Calculated properties

## titanium aluminum nitride Ti2AlN in P63/mmc, vacancy-mediated migration of chromium, substituting for Al, as a complex with a vacant Al site
r²SCAN results
QTAIM charge of Cr in the ground-state configuration: -0.69 e
m_Cr, lowest-energy state: 3.25 μ_B
relaxation volume in the lowest-energy state: 0.8 Å3
closest Cr-Ti contact in the lowest-energy structure: 2.83 angstrom
closest Cr-Al contact in the lowest-energy structure: 2.92 angstrom